Relaxed structures from a DFT study of interstitial H near the interface of Si3N4 on Si(111)

They can include metastable forms and reference structures, such as a clean host or a free molecule. Learned potentials proposed many of the starting structures, and made any amorphous part.

A periodic cell (H26N83Si172, charge -1), relaxed in HSE06:
281
Lattice="11.5491 0 0 0 13.3358 0 -0.9832 0.6514 26.3475" pbc="T T T"
Si 7.438 6.501 0.448
Si 1.618 3.388 0.491
Si 11.147 6.682 0.462
Si 3.618 6.921 0.559
Si 11.23 0.312 0.726
Si 5.286 3.598 0.699
Si 1.783 10.18 0.652
Si 5.691 10.205 0.71
Si 3.495 0.187 0.771
Si 9.321 10.233 0.924
Si 9.353 3.384 0.995
Si 7.495 0.184 1.145
Si 1.648 5.689 1.179
Si 11.317 8.997 1.262
Si 7.476 8.847 1.385
Si 3.685 9.099 1.449
Si 5.448 5.761 1.521
Si 1.578 12.395 1.491
Si 5.471 12.404 1.546
Si 3.491 2.385 1.569
Si 7.267 2.477 1.605
Si 9.33 5.663 1.589
Si 11.333 2.41 1.715
Si 9.438 12.42 1.797
Si 1.675 5.7 3.656
Si 11.326 9.02 3.715
Si 7.451 8.982 3.785
Si 3.638 9.059 3.81
Si 3.56 2.396 3.913
Si 7.389 2.425 3.942
Si 9.356 5.718 3.926
Si 5.515 5.754 3.883
Si 1.633 12.402 3.863
Si 5.487 12.414 3.885
Si 11.31 2.388 4.023
Si 9.43 12.395 4.077
Si 1.693 7.911 4.535
Si 3.566 4.629 4.627
Si 11.326 4.639 4.643
Si 9.4 7.955 4.621
Si 7.424 11.247 4.59
Si 3.573 11.277 4.612
Si 1.673 1.263 4.747
Si 5.486 1.292 4.711
Si 9.334 1.31 4.746
Si 7.42 4.633 4.712
Si 5.524 7.96 4.676
Si 11.335 11.215 4.687
Si 1.692 7.919 6.931
Si -0.246 4.621 7.004
Si 3.585 4.61 7.009
Si 9.379 7.948 6.986
Si 5.513 7.962 7.029
Si -0.234 11.28 7.026
Si 3.591 11.285 6.957
Si 7.413 11.278 6.961
Si 1.679 1.28 7.092
Si 5.512 1.299 7.059
Si 9.34 1.291 7.093
Si 7.439 4.623 7.053
Si 1.689 10.153 7.721
Si 9.351 10.183 7.715
Si 9.37 3.515 7.843
Si -0.236 6.834 7.763
Si 3.599 6.815 7.801
Si 7.435 6.848 7.792
Si 5.497 10.193 7.8
Si -0.263 13.522 7.848
Si 3.61 13.48 7.805
Si 7.407 13.484 7.85
Si 1.655 3.521 7.852
Si 5.518 3.526 7.861
Si 1.687 10.188 10.045
Si 9.352 10.189 10.039
Si -0.235 6.817 10.114
Si 7.412 6.837 10.14
Si 3.628 13.476 10.14
Si 1.653 3.52 10.231
Si 5.59 3.508 10.247
Si 9.374 3.479 10.208
Si 3.629 6.786 10.171
Si 5.494 10.2 10.165
Si 7.417 13.472 10.233
Si -0.258 13.56 10.221
Si -0.255 9.079 10.713
Si 3.623 2.371 10.846
Si 3.555 9.028 10.832
Si 7.444 9.073 10.835
Si 9.349 5.737 10.87
Si 1.69 12.404 10.887
Si 9.378 12.369 10.904
Si 1.684 5.756 11.016
Si 7.485 2.338 11.086
Si -0.273 2.451 11.134
Si 5.55 5.724 11.114
Si 5.476 12.377 11.113
H 5.88 3.352 12.81
Si -0.29 9.109 13.002
Si 3.553 2.354 13.145
Si 3.449 9.064 13.144
Si 9.345 5.834 13.193
Si 7.383 9.104 13.152
Si 9.368 12.417 13.23
Si 1.647 12.482 13.226
Si 1.759 5.802 13.409
Si 7.089 2.552 13.486
Si -0.38 2.564 13.567
Si 5.576 5.77 13.558
Si 5.383 12.321 13.556
Si 9.355 8.071 13.864
Si -0.223 11.281 13.888
Si 1.604 1.403 14.025
Si 5.409 8.116 13.986
Si 7.447 11.272 14.002
Si 3.637 4.483 14.091
Si 1.508 8.065 14.064
Si -0.276 5.027 14.194
Si 3.363 11.134 14.165
Si 9.387 1.137 14.367
Si 5.235 1.2 14.361
Si 7.615 4.733 14.363
H 7.617 11.056 15.473
N 9.669 8.232 15.587
N 5.378 8.724 15.611
N 0.144 11.215 15.626
N 1.917 1.487 15.736
N 3.541 3.876 15.699
H 7.261 2.074 15.785
N -0.556 5.874 15.817
N 1.027 8.429 15.791
N 2.993 10.457 15.812
N 9.863 13.556 15.872
H 9.376 9.13 15.957
N 4.734 1.194 16.102
N 8.099 4.816 16.053
H 6.138 8.381 16.191
Si 3.322 2.241 16.314
Si -0.436 7.616 16.298
Si 1.322 10.103 16.312
H 1.507 0.801 16.372
H -0.309 3.156 16.638
Si 9.721 5.008 16.648
Si 4.298 9.584 16.621
Si -0.581 12.388 16.662
N 7.151 2.234 16.787
N 10.284 3.391 16.867
Si 7.111 3.92 17.248
Si 8.778 13.342 17.201
Si 4.038 4.382 17.283
N 7.05 13.006 17.274
Si 5.943 1.146 17.359
N 5.641 4.589 17.528
H 3.237 7.632 17.506
H 8.184 7.858 17.534
H 3.522 12.442 17.594
H 2.015 5.432 17.668
N 5.221 10.569 17.686
N 9.681 11.893 17.683
N 0.656 13.043 17.735
N 3.668 8.508 17.788
N 3.25 2.875 17.899
N 2.952 5.528 18.039
N 10.838 8.158 18.041
N 0.998 10.393 18.021
Si 6.616 11.504 18.04
H 0.315 0.54 18.205
N 9.588 5.807 18.174
Si 9.647 2.704 18.286
N 9.388 1.03 18.439
Si 9.281 7.432 18.395
N 7.851 10.357 18.535
N 3.223 12.152 18.519
N 8.178 3.601 18.638
Si 1.557 11.927 18.708
H 10.12 5.387 18.925
N 5.14 1.434 19.017
Si 0.088 9.336 19.033
Si 9.245 11.206 19.146
H 0.148 3.505 19.155
Si 4.457 11.153 19.179
Si 4.44 8.381 19.295
N -0.593 2.879 19.436
N 6.131 8.11 19.377
H 7.331 1.073 19.546
Si 3.773 2.553 19.45
N 5.891 12.061 19.489
Si 3.089 5.573 19.746
Si 7.347 9.248 19.677
Si 8.69 0.66 19.943
H 1.641 1.765 19.925
N 8.477 7.778 19.994
N 10.346 10.146 20.011
N 3.71 7.126 20.148
Si 7.798 4.17 20.167
Si 5.588 13.582 20.166
N 4.071 4.158 20.277
N 6.618 5.411 20.296
N 4.127 9.809 20.266
N 8.595 12.321 20.321
N 1.183 8.994 20.353
N 1.509 11.956 20.445
N 2.451 1.975 20.5
N 1.535 6.101 20.538
Si 6.837 7.011 20.471
Si 2.205 7.684 20.827
H 9.082 7.884 20.812
N 9.288 4.512 20.937
Si 10.376 3.148 21.003
N 9.175 1.807 21.158
N 6.78 3.234 21.229
Si 5.516 4.408 21.22
N 7.206 9.926 21.216
N 4.375 12.956 21.265
Si 1.363 10.478 21.369
N 6.573 0.652 21.569
Si 2.772 12.506 21.614
Si 7.742 11.539 21.709
N 0.334 3.909 21.788
Si 10.214 10.094 21.783
Si 0.668 5.568 21.903
Si 7.616 1.957 21.969
Si 3.768 9.644 22.028
N 6.537 7.348 22.146
Si 2.086 1.954 22.209
N 2.743 10.93 22.335
N 2.724 8.258 22.375
Si 9.438 5.029 22.523
N -0.834 6.2 22.525
Si 6.604 8.97 22.543
N 0.15 10.429 22.518
N 9.121 11.158 22.601
Si 5.493 13.135 22.567
N 9.612 8.69 22.757
N 2.435 13.671 22.77
N 5.202 4.978 22.871
N 6.533 11.885 23
H 2.605 5.48 23.113
N 5.08 9.546 23.061
N 0.613 1.919 23.191
N 3.343 2.688 23.254
N 8.069 5.505 23.322
N 1.686 5.881 23.285
N 9.957 3.607 23.406
Si 6.47 6.104 23.386
Si 0.105 3.52 23.488
N 7.817 1.903 23.668
Si 10.484 7.47 23.651
Si 1.972 7.54 23.771
Si 8.904 9.914 23.786
Si 3.306 1.074 24.028
Si 4.406 3.847 24.002
N 4.971 13.902 24.012
N 0.425 8.202 24.133
N 7.286 9.529 24.076
Si 5.946 10.651 24.063
Si 0.185 9.937 24.174
Si 6.364 1.522 24.558
Si 9.131 2.666 24.587
Si 0.599 1.713 24.899
N 5.608 2.978 24.881
N 10.167 10.152 24.907
Si 8.363 5.697 25.003
H 3.895 7.994 24.957
H 2.011 11.197 24.957
N 6.743 6.447 25.15
N 9.688 6.87 25.131
N 0.64 3.489 25.161
H 6.291 3.65 25.222
N 2.964 7.65 25.165
H 4.955 12.25 25.213
H 3.395 5.572 25.314
N 1.124 10.825 25.265
H 10.129 11.075 25.318
N 2.17 0.992 25.383
N 10.361 1.471 25.35
N 3.89 4.692 25.388
N 5.067 11.249 25.375
N 8.547 4.033 25.595
H 7.672 13.32 25.606
H 8.147 11.27 25.834
N 7.077 0.76 25.862

A periodic cell (H51N166Si344, charge +1), relaxed in HSE06:
561
Lattice="11.5491 13.3358 0 -11.5491 13.3358 0 -0.9832 0.6514 26.3475" pbc="T T T"
Si 1.611 3.389 0.494
Si -4.113 6.503 0.451
Si -0.404 6.683 0.468
Si 1.615 16.728 0.486
Si -4.109 19.84 0.453
Si -0.397 20.023 0.459
Si 3.613 6.923 0.569
Si 3.617 20.26 0.556
Si -5.86 10.201 0.712
Si 1.783 10.181 0.661
Si 5.691 10.205 0.716
Si -0.319 13.649 0.72
Si 11.224 13.65 0.728
Si -6.263 16.937 0.706
Si 5.285 16.936 0.702
Si 1.785 23.519 0.65
Si -8.056 13.524 0.768
Si 3.493 13.525 0.771
Si -2.226 10.233 0.924
Si -2.224 23.571 0.925
Si -2.201 3.386 0.993
Si -2.195 16.721 0.987
Si -4.06 13.519 1.145
Si 7.49 13.521 1.148
Si 1.643 5.688 1.181
Si 1.652 19.026 1.173
Si -0.23 8.997 1.262
Si -0.227 22.336 1.254
Si -4.069 8.846 1.384
Si 7.481 8.851 1.39
Si -7.863 9.099 1.449
Si 3.688 9.101 1.455
Si -9.972 12.398 1.488
Si -6.081 12.401 1.541
Si 1.578 12.398 1.491
Si 5.469 12.405 1.546
Si -6.099 19.101 1.522
Si 5.448 19.099 1.522
Si -2.218 5.665 1.593
Si -8.059 15.722 1.563
Si 3.49 15.724 1.565
Si -4.279 15.814 1.597
Si 7.267 15.814 1.606
Si -2.212 19.002 1.583
Si -0.221 2.413 1.715
Si -0.215 15.748 1.706
Si -2.11 12.422 1.787
Si 9.435 12.422 1.797
Si 1.662 5.697 3.657
Si -0.224 9.017 3.718
Si 1.679 19.033 3.651
Si -0.222 22.352 3.71
Si -4.098 8.974 3.783
Si 7.45 8.983 3.791
Si 3.637 9.057 3.815
Si 3.637 22.391 3.81
Si -2.197 5.716 3.932
Si -9.918 12.398 3.859
Si -6.064 12.408 3.879
Si 1.631 12.399 3.863
Si 5.485 12.412 3.887
Si -7.995 15.729 3.905
Si 3.557 15.728 3.911
Si -4.159 15.76 3.934
Si 7.388 15.759 3.943
Si -6.038 19.091 3.881
Si -2.191 19.054 3.919
Si 5.512 19.086 3.885
Si -0.245 2.385 4.024
Si -0.238 15.721 4.015
Si -2.12 12.39 4.067
Si 9.427 12.393 4.077
Si 1.694 7.908 4.535
Si 1.694 21.243 4.531
Si 3.559 4.63 4.609
Si -2.147 7.953 4.624
Si -4.123 11.241 4.576
Si -7.977 11.273 4.606
Si 3.573 11.275 4.611
Si 7.424 11.25 4.596
Si -0.219 17.974 4.625
Si 3.568 17.958 4.63
Si -2.146 21.289 4.614
Si -0.23 4.633 4.653
Si -6.023 7.956 4.673
Si 5.527 7.959 4.676
Si -0.214 11.212 4.684
Si -9.878 14.596 4.739
Si -6.064 14.626 4.691
Si -2.212 14.641 4.729
Si 1.672 14.596 4.743
Si 5.486 14.627 4.707
Si 9.332 14.642 4.745
Si -4.128 17.969 4.695
Si 7.419 17.965 4.712
Si -0.214 24.547 4.68
Si 1.689 7.914 6.931
Si -7.962 11.274 6.95
Si -4.138 11.262 6.944
Si 1.689 21.247 6.928
Si -0.26 4.611 7.021
Si 3.564 4.616 6.986
Si -2.171 7.945 6.991
Si -6.037 7.954 7.025
Si 5.512 7.959 7.029
Si -0.238 11.273 7.024
Si 3.586 11.277 6.955
Si 7.408 11.28 6.971
Si -6.046 14.624 7.037
Si 3.584 17.937 7.018
Si -4.111 17.962 7.034
Si -0.238 17.958 6.983
Si -2.171 21.28 6.979
Si -0.238 24.607 7.019
Si -4.112 4.62 7.055
Si -9.878 14.61 7.084
Si -2.209 14.619 7.074
Si 1.673 14.61 7.09
Si 5.506 14.626 7.058
Si 9.332 14.621 7.093
Si 1.686 10.147 7.72
Si -2.199 10.182 7.719
Si -2.2 23.513 7.708
Si 1.686 23.481 7.715
Si 1.653 3.512 7.848
Si -4.114 6.844 7.791
Si -0.235 6.828 7.763
Si 3.6 6.813 7.799
Si -6.052 10.185 7.789
Si 5.495 10.189 7.798
Si -11.816 13.514 7.836
Si -7.945 13.472 7.787
Si -4.145 13.471 7.809
Si -0.266 13.515 7.842
Si 3.605 13.472 7.8
Si 1.651 16.849 7.849
Si -6.046 16.865 7.795
Si -2.168 16.851 7.795
Si 3.6 20.145 7.797
Si -4.112 20.181 7.785
Si -0.238 20.164 7.757
Si -2.195 3.501 7.86
Si 7.402 13.49 7.862
Si 5.527 16.85 7.859
Si -2.203 10.19 10.048
Si 1.681 10.181 10.044
Si -2.205 23.515 10.03
Si 1.681 23.515 10.039
Si -4.137 6.83 10.14
Si -0.235 6.816 10.113
Si -7.932 13.46 10.12
Si 3.621 13.464 10.133
Si -4.136 20.168 10.135
Si -0.241 20.152 10.11
Si -2.214 3.478 10.235
Si 1.641 3.514 10.23
Si 3.617 6.787 10.172
Si -6.057 10.183 10.154
Si 5.488 10.189 10.162
Si -4.157 13.446 10.185
Si -11.814 13.55 10.206
Si -0.264 13.552 10.218
Si -2.164 16.84 10.151
Si 5.559 16.847 10.246
Si -6.037 16.877 10.16
Si 1.635 16.855 10.231
Si 3.619 20.118 10.166
Si 7.392 13.483 10.256
Si -0.258 9.078 10.72
Si -0.26 22.412 10.712
Si 3.552 9.026 10.838
Si -4.105 9.066 10.838
Si -7.941 15.685 10.837
Si -4.112 15.708 10.844
Si 3.602 15.696 10.833
Si -4.109 22.402 10.835
Si 3.552 22.358 10.827
Si -2.197 5.737 10.869
Si -9.866 12.396 10.873
Si -2.186 12.382 10.906
Si 1.685 12.396 10.884
Si 9.365 12.366 10.879
Si -2.203 19.07 10.875
Si 1.682 5.748 11.018
Si 1.676 19.091 11.012
Si -0.29 2.442 11.11
Si -6.084 12.361 11.088
Si 5.466 12.363 11.111
Si -0.295 15.778 11.123
Si -6.001 19.061 11.096
Si 5.545 19.061 11.105
Si 7.438 15.683 11.16
H -4.096 15.707 12.36
Si -0.296 9.089 13.009
Si -0.299 22.404 13
Si -7.927 15.668 13.145
Si 3.583 15.692 13.13
Si 3.459 22.37 13.139
Si -2.2 5.797 13.189
Si 3.463 9.043 13.152
Si -4.157 9.067 13.157
Si 9.367 12.341 13.201
Si -2.215 12.385 13.244
Si -9.896 12.454 13.211
Si 1.657 12.451 13.223
Si -2.206 19.1 13.208
Si -4.161 22.412 13.154
Si 1.77 5.792 13.411
Si 1.768 19.141 13.401
Si -0.315 2.57 13.542
Si -6.165 12.273 13.525
Si 5.389 12.319 13.548
Si 5.59 19.069 13.55
Si 7.456 15.639 13.634
Si -0.341 15.91 13.575
Si -5.961 19.068 13.552
Si -2.188 8.034 13.879
Si -0.219 11.268 13.903
Si -2.203 21.361 13.88
Si -0.216 24.584 13.886
Si -6.127 8.089 13.993
Si 5.427 8.095 14.001
Si -4.118 11.229 14.025
Si 7.439 11.245 14.014
Si -9.898 14.714 14.026
Si 1.646 14.704 14.035
Si 1.519 8.058 14.078
Si -7.893 17.799 14.095
Si 3.64 17.818 14.087
Si 1.514 21.398 14.072
Si -0.263 5.027 14.207
Si -8.183 11.109 14.153
Si 3.384 11.117 14.179
Si -0.251 18.37 14.223
Si -3.919 4.648 14.336
Si 9.521 14.395 14.293
Si 5.306 14.551 14.338
Si -6.29 14.445 14.414
Si -2.025 14.403 14.447
Si -3.929 18.03 14.447
Si -4.166 15.598 14.722
H -3.96 11.05 15.504
H 7.622 11.05 15.483
N -1.869 8.21 15.597
N -6.169 8.71 15.61
N 5.391 8.697 15.623
N 0.165 11.193 15.636
N -1.879 21.55 15.594
N 0.142 24.564 15.622
N -9.662 14.845 15.745
N 1.95 14.798 15.74
N -7.927 17.173 15.705
N 3.535 17.218 15.69
N -0.551 5.863 15.82
N 1.041 8.413 15.803
N 3.01 10.442 15.822
N -8.553 10.461 15.801
H 7.11 15.463 15.8
N -0.528 19.215 15.841
N 1.03 21.778 15.791
N -1.607 13.534 15.921
N 9.834 13.581 15.853
N -3.458 4.79 16.027
H -2.174 9.104 15.967
H -2.211 22.432 15.97
N -6.89 14.429 16.137
N 4.778 14.569 16.068
N -3.463 18.323 16.136
H -5.413 8.373 16.199
H 6.158 8.368 16.203
H -5.657 16.232 16.16
Si -0.424 7.604 16.315
Si 1.345 10.081 16.328
Si -8.251 15.559 16.343
Si 3.346 15.584 16.308
Si -0.425 20.969 16.315
Si 1.326 23.452 16.314
H 1.557 14.106 16.378
H -10.085 14.16 16.378
N -4.768 15.851 16.523
Si -1.84 5.005 16.642
Si -7.243 9.594 16.612
Si 4.314 9.566 16.637
H -0.393 16.469 16.575
H -0.299 3.18 16.669
Si -0.518 12.348 16.704
Si -1.809 18.39 16.682
Si -0.594 25.733 16.657
N 7.166 15.567 16.81
N -1.339 16.726 16.827
N -1.268 3.392 16.866
Si -2.707 13.301 17.227
Si 8.758 13.367 17.199
N 7.039 13.006 17.271
N -4.462 13.091 17.255
Si 7.112 17.262 17.259
Si -4.456 17.475 17.328
Si 4.037 17.729 17.278
Si -7.547 17.753 17.306
Si -5.662 14.471 17.375
Si 5.943 14.481 17.377
H 3.225 7.63 17.525
H -3.361 7.917 17.533
N 5.641 17.938 17.504
H 3.248 20.991 17.499
N -6.317 10.609 17.647
H 3.535 12.407 17.598
H -8.04 12.453 17.564
N -5.956 18.071 17.566
H -3.345 21.127 17.553
H 1.942 5.406 17.711
N 5.233 10.556 17.695
N -1.83 11.882 17.715
N -10.91 13.062 17.726
H 2.016 18.787 17.66
N -1.886 25.247 17.665
N 3.672 8.5 17.8
N 0.697 13.035 17.755
N 3.674 21.868 17.784
N -8.288 16.225 17.908
N 3.268 16.213 17.89
N 2.889 5.531 18.047
N -0.703 8.156 18.047
N 1 10.393 18.03
Si -4.927 11.541 18.018
Si 6.623 11.499 18.045
N 2.953 18.873 18.032
N -0.701 21.497 18.048
N 0.994 23.744 18.014
N -1.994 5.823 18.15
H -11.279 13.872 18.217
H 0.373 13.888 18.2
N -1.906 19.124 18.235
Si -1.901 2.713 18.295
Si -1.905 16.07 18.293
Si -2.277 7.451 18.389
N -2.208 14.405 18.418
N 9.388 14.374 18.436
Si -2.245 20.756 18.436
N -3.702 10.389 18.53
N 7.862 10.352 18.532
N 3.243 12.139 18.53
N -8.333 12.169 18.493
N -3.37 3.612 18.641
N -3.423 16.915 18.624
Si -9.997 11.944 18.701
Si 1.585 11.91 18.734
H -1.536 5.377 18.936
H -1.275 18.752 18.934
Si 0.092 9.33 19.048
N -6.405 14.798 19.017
N 5.134 14.761 19.014
Si 0.094 22.686 19.037
Si -2.301 24.552 19.14
H 0.142 3.521 19.171
Si 4.475 11.142 19.198
Si -7.092 11.177 19.154
Si -2.3 11.201 19.176
H 0.183 16.8 19.154
Si -7.108 8.396 19.294
Si 4.449 8.375 19.308
N -0.596 2.887 19.443
N -5.418 8.123 19.367
N -5.663 12.107 19.444
N -0.612 16.242 19.43
N -5.408 21.443 19.381
N 5.904 12.058 19.493
H -4.235 14.412 19.542
H 7.33 14.414 19.54
Si -7.791 15.91 19.474
Si 3.777 15.9 19.451
Si -4.208 9.266 19.669
Si 3.087 18.922 19.741
Si -4.195 22.587 19.684
Si 3.068 5.582 19.758
Si -2.878 14.009 19.947
Si 8.689 14.002 19.945
H -9.901 15.061 19.929
N -3.075 7.793 19.986
N -1.203 10.139 20.024
H 1.742 14.879 19.952
N -3.06 21.117 20.012
N -1.195 23.497 20.004
N 3.71 20.475 20.139
Si -3.755 4.178 20.174
N 3.71 7.122 20.152
N -7.409 9.836 20.248
Si -5.957 13.602 20.172
Si 5.586 13.578 20.171
Si -3.761 17.499 20.186
N -4.934 5.42 20.291
N 4.137 9.802 20.28
N -2.95 12.336 20.325
N 8.597 12.327 20.315
N -7.483 17.505 20.279
N 4.069 17.504 20.271
N -4.929 18.748 20.299
N 1.193 22.346 20.346
N 1.189 8.996 20.362
N -10.037 11.973 20.435
Si -4.715 7.022 20.467
N 1.52 11.953 20.461
N -9.104 15.325 20.502
N 2.471 15.323 20.501
N 1.532 19.451 20.528
Si -4.706 20.35 20.484
N 1.53 6.108 20.551
Si 2.209 7.687 20.842
H -2.469 7.897 20.805
Si 2.207 21.032 20.825
H -2.468 21.233 20.841
N -2.261 4.524 20.933
N -2.27 17.852 20.932
Si -1.176 3.154 21.015
Si -1.17 16.498 21.015
N -2.386 15.161 21.142
N -4.342 9.946 21.208
N 7.211 9.932 21.219
N 9.169 15.152 21.155
N -4.784 16.569 21.234
N 6.775 16.577 21.228
Si -6.04 17.757 21.233
Si 5.513 17.755 21.223
N 4.382 12.936 21.269
N -7.167 12.963 21.255
Si 1.37 10.474 21.389
Si 1.367 23.83 21.365
Si -8.775 12.52 21.608
Si 2.783 12.495 21.636
N -4.969 13.991 21.566
N 6.571 13.992 21.566
Si -3.799 11.548 21.726
Si 7.748 11.545 21.712
N 0.338 3.911 21.793
Si -1.33 10.088 21.8
N 0.335 17.258 21.776
Si -1.327 23.442 21.782
Si 0.666 5.571 21.916
Si 0.67 18.916 21.897
Si 3.777 9.638 22.046
Si -7.775 9.66 22.019
Si -3.936 15.301 21.979
Si 7.611 15.299 21.971
N -5.011 7.36 22.14
Si -9.473 15.305 22.216
Si 2.101 15.296 22.211
N -5.009 20.689 22.152
N -8.8 10.946 22.323
N 2.729 8.256 22.387
N 2.749 10.923 22.354
N 2.73 21.609 22.368
Si -2.116 5.037 22.524
N -0.837 6.204 22.531
Si -4.941 8.982 22.538
N 0.154 10.427 22.53
Si -2.113 18.375 22.52
N -0.836 19.544 22.517
N 0.158 23.776 22.515
N -2.42 11.161 22.608
Si -6.054 13.141 22.568
Si 5.499 13.136 22.573
Si -4.936 22.312 22.551
N -2.419 24.505 22.598
N -1.938 8.692 22.766
N -9.112 13.685 22.761
N 2.441 13.676 22.771
N -1.929 22.037 22.752
N -6.351 18.324 22.876
N 5.198 18.325 22.87
N -6.464 9.562 23.049
N -5.011 11.896 23.005
N 6.542 11.89 23.005
H 2.601 5.477 23.126
N 5.091 9.548 23.072
H 2.61 18.825 23.1
N -10.944 15.256 23.193
N 0.621 15.266 23.181
N -3.484 5.514 23.322
N 1.684 5.883 23.295
N -8.211 16.035 23.254
N 3.349 16.03 23.253
N -3.481 18.844 23.322
N 1.692 19.228 23.273
N -1.598 3.606 23.394
Si -5.081 6.116 23.388
N -1.59 16.937 23.38
Si -5.078 19.447 23.396
Si 0.099 3.522 23.493
Si 0.111 16.866 23.48
Si -1.059 20.814 23.648
Si -1.066 7.471 23.662
N -3.728 15.238 23.67
N 7.814 15.241 23.667
Si 1.972 7.54 23.784
Si -2.643 9.917 23.798
Si 1.979 20.886 23.767
Si -2.634 23.26 23.787
N -6.58 13.912 24.006
N 4.974 13.906 24.014
Si -8.245 14.417 24.027
Si 3.311 14.414 24.033
Si -7.146 17.19 24.008
Si 4.408 17.191 24.005
N 0.425 8.203 24.143
N -4.263 9.536 24.074
Si -5.602 10.657 24.066
Si 5.958 10.656 24.073
N 0.431 21.546 24.126
N -4.25 22.871 24.079
Si 0.189 9.937 24.188
Si 0.196 23.282 24.172
Si -2.421 2.667 24.586
Si -5.184 14.862 24.562
Si 6.365 14.864 24.563
Si -2.409 16.005 24.582
N -1.379 10.158 24.917
Si -10.957 15.048 24.901
Si 0.601 15.055 24.892
N -5.937 16.32 24.876
N 5.61 16.321 24.882
N -1.371 23.5 24.906
Si -3.19 5.701 25.005
H 3.897 7.988 24.97
H -9.518 11.191 24.965
H 2.024 11.185 24.971
Si -3.18 19.039 25.003
H 3.904 21.323 24.958
N -1.865 6.872 25.137
N -1.855 20.211 25.126
N 0.632 3.489 25.163
N -4.809 6.453 25.151
N 2.964 7.649 25.177
H -6.6 12.25 25.219
H 4.962 12.253 25.222
N 0.637 16.832 25.153
H -5.254 16.994 25.218
H 6.294 16.993 25.224
N -4.801 19.786 25.154
N 2.969 20.989 25.163
N 1.13 10.824 25.276
H -1.418 11.084 25.323
N -1.183 14.809 25.342
H -8.159 18.91 25.323
H 3.384 18.907 25.319
N 1.137 24.164 25.265
H -1.41 24.426 25.311
N -1.193 1.472 25.351
N -6.485 11.248 25.376
N 5.076 11.252 25.383
N -9.382 14.33 25.38
N 2.17 14.335 25.382
N -7.66 18.032 25.395
N 3.885 18.03 25.391
N -3.002 4.036 25.593
H -3.886 13.313 25.604
H 7.671 13.326 25.609
N -2.987 17.372 25.587
H -3.4 11.266 25.832
H 8.15 11.273 25.835
N -4.476 14.093 25.861
N 7.08 14.105 25.866
